{"formula": "cleavage of AlH(CH3)2Cl* into Al(CH3)2Cl* and H* on Al/Cu-terminated η2-CuAl(001) (setting with b shortest and a longest)", "xc": "RPBE//rev-vdW-DF2", "reaction barrier measured from the adsorbed reactant [eV]": 0.64}
{"formula": "reaction AlI3* → AlI2* + I* on Al-terminated γ-TiAl(110) precovered with 8.8 CH3 per nm²", "case": "in-plane cell area 1.37 nm²", "xc": "RPBE//rev-vdW-DF2", "remark": "the layer has a lower arrangement that the search missed; the barrier may be too high, as the path starts above the reactants' lowest state; the saddle has no imaginary mode on a rigid slab; the surface itself rearranges; the search may have missed a lower arrangement of the layer; may include a further rebuilding of the surface; the layer is metastable", "saddle-point energy with respect to the gaseous reactant [eV]": 2.54}